Calculated properties

Task: estimate the PBEsol result for La2YAl3O9 (Cmmm, orthorhombic).
Answer: mean atomic volume 10.5 Å³/atom

Task: estimate the PET-OMat-S (machine-learned potential) result for InGaNAs (R3m, rhombohedral).
Answer: mean atomic volume 19.5 Å³/atom

Q: What does PBEsol give for La4O3S3 (P2/m)?
A: The mean atomic volume is 21.1 Å³/atom.

Task: estimate the PBEsol result for Co2PtNiSi4 (Pm, monoclinic) (-2% biaxial strain parallel to (001)).
Answer: mean atomic volume 12.1 Å³/atom

Task: estimate the EAM (force field) result for Cu15Al4 (P4/mmm, tetragonal).
Answer: mean atomic volume 12.4 Å³/atom

Task: estimate the PBE result for VMo2As (I-42m, tetragonal).
Answer: mean atomic volume 15.0 Å³/atom

Q: What does PET-MAD-S 1.6 (machine-learned potential) give for TiNbAlC (P-6m2)?
A: The mean atomic volume is 14.1 Å³/atom.

Task: estimate the LDA result for In4GaP5 (I-4m2, tetragonal).
Answer: mean atomic volume 23.8 Å³/atom